Simulation summary

When vanadium on the Ti site in CuTi3 (space group Pm-3m, #221) (1 in every 24 substituted) is calculated with AM05 (remark: doubtful: it includes the strain energy of another functional's geometry), the substitution energy E_sub is 0.15 eV.